When In₆AlP₅As₂ [No. 160] (+1.5% isotropic strain within the (0001) plane) is calculated with LAK, the directional harmonic mean hole mass ⟨1/mh*⟩⁻¹ is 0.244 m_0.
When LuGa₃O₆ [No. 8] is calculated with GGA-PBEsol, the directional harmonic mean hole mass ⟨1/mh*⟩⁻¹ is 0.993 m_0.
When PbSrHfTiO6 [F-43m] is calculated with LDA (remark: doubtful), the directional harmonic mean hole mass ⟨1/mh*⟩⁻¹ is 1.414 m_0.
We ran LDA on PbHgSSe [No. 160] and found that its directional harmonic mean hole mass ⟨1/mh*⟩⁻¹ is 0.492 m_0.
We ran GGA-PBE on YAl₃In₂N₆ [No. 156] and found that its directional harmonic mean hole mass ⟨1/mh*⟩⁻¹ is 0.648 m_0.
When griceite (LiF) (uniaxial strain ε = +1.6% along [001]) is calculated with WC (remark: doubtful), the directional harmonic mean hole mass ⟨1/mh*⟩⁻¹ is 2.411 m_0.
We ran r²SCAN on Mg5ZnO6 [P31m] (+3% biaxial strain in the (10-10) plane, other dimensions held) (remark: doubtful) and found that its directional harmonic mean hole mass ⟨1/mh*⟩⁻¹ is 1.339 m_0.
We ran PBE+U on an ultrathin sheet of CrOBr (ε_biax = -1.5% in plane) and found that its directional harmonic mean hole mass ⟨1/mh*⟩⁻¹ is 0.804 m_0, its highest spin magnetic moment among all atomic sites is 2.990 Bohr magnetons, its elastic strain energy is 5.236 meV per atom and its average in-plane stress σ2D (+ tensile, − compressive) is -2.655 N/m.
We ran r²SCAN on 8H-ZnS and found that its directional harmonic mean hole mass ⟨1/mh*⟩⁻¹ is 0.439 m_0. Measurements on ZnS (phase not stated) find a hole mass of 0.58 m_e.
When Ca2SbH [P-6m2] (at 6 GPa) is calculated with r²SCAN, the directional harmonic mean hole mass ⟨1/mh*⟩⁻¹ is 1.017 m_0.
When InGaAlP3 [Cm] (-4.5% uniaxial strain along [010]) is calculated with RPBE, the directional harmonic mean hole mass ⟨1/mh*⟩⁻¹ is 0.265 m_0.
When AlB3N4 [Imm2] is calculated with r2SCAN+D3(BJ)-ATM (remark: doubtful), the directional harmonic mean hole mass ⟨1/mh*⟩⁻¹ is 1.135 m_0.
When ordered K₀.₅Li₀.₅TaO₃ [No. 155] is calculated with GGA-PBEsol, the directional harmonic mean hole mass ⟨1/mh*⟩⁻¹ is 2.037 m_0.
When Pb₂AlBiO₆ [No. 225] (under 4 GPa pressure) is calculated with r²SCAN (remark: doubtful), the directional harmonic mean hole mass ⟨1/mh*⟩⁻¹ is 0.851 m_0.
We ran GGA-PBE on monoclinic HfO₂ (uniaxial strain ε = +1.5% along [010]) and found that its directional harmonic mean hole mass ⟨1/mh*⟩⁻¹ is 2.551 m_0, its elastic strain energy is 2.107 meV per atom and its uniaxial stress σ (positive in tension) is 4.039 GPa.
When PbTiO₃ [No. 221] (under 5 GPa pressure) is calculated with WC, the directional harmonic mean hole mass ⟨1/mh*⟩⁻¹ is 0.403 m_0.
When ordered ZnSe₀.₅Te₀.₅ [No. 156] is calculated with GGA-PBE, the directional harmonic mean hole mass ⟨1/mh*⟩⁻¹ is 0.227 m_0.
When Y2ScAlO6 [P4/mmm] is calculated with GGA-PBE, the directional harmonic mean hole mass ⟨1/mh*⟩⁻¹ is 0.820 m_0.
When Lu2ScAlO6 [P4/mmm] is calculated with GGA-PBE (remark: doubtful), the directional harmonic mean hole mass ⟨1/mh*⟩⁻¹ is 0.693 m_0.
When In₄AlGaSe₃S₃ [No. 8] (-2% isotropic strain within the (001) plane) is calculated with LDA, the directional harmonic mean hole mass ⟨1/mh*⟩⁻¹ is 0.405 m_0.
We ran MS2 on InAl2GaPAs3 [Pm] (+0.5% biaxial strain in the (001) plane) (remark: doubtful) and found that its directional harmonic mean hole mass ⟨1/mh*⟩⁻¹ is 0.228 m_0.
When ordered Hf₀.₅Zr₀.₅O₂ [No. 7] is calculated with GGA-PBEsol, the directional harmonic mean hole mass ⟨1/mh*⟩⁻¹ is 1.806 m_0.
We ran LDA on ordered In₀.₅Ga₀.₅AlO₃ [No. 146] (-3.6% isotropic strain within the (0001) plane) and found that its directional harmonic mean hole mass ⟨1/mh*⟩⁻¹ is 2.082 m_0, its elastic strain energy is 42.73 meV per atom and its average in-plane stress (tensile positive) is -20.70 GPa.
When ordered Mg₀.₂₅Cd₀.₂₅Zn₀.₅S [No. 156] (-1.5% isotropic strain within the (0001) plane) is calculated with GGA-PBEsol, the directional harmonic mean hole mass ⟨1/mh*⟩⁻¹ is 0.520 m_0, the elastic strain energy is 3.641 meV per atom and the average in-plane stress (tensile positive) is -1.833 GPa.